When KN₃ in R3̄m, #166 is calculated with r²SCAN, the lowest optical phonon at the zone centre (negative if imaginary) is 123.8 cm⁻¹.
When La₃RuSb in Pm3̄m, #221 is calculated with GGA-PBEsol, the lowest optical phonon at the zone centre (negative if imaginary) is 22.96 cm⁻¹.
When AgCuO₃SV in P1, #1 is calculated with GGA-PBEsol, the lowest optical phonon at the zone centre (negative if imaginary) is 64.75 cm⁻¹.
When BaCu2O2 in I41/amd (+1.5% shear strain between [100] and [001]) is calculated with GGA-PBEsol, the lowest optical phonon at the zone centre (negative if imaginary) is 46.05 cm⁻¹.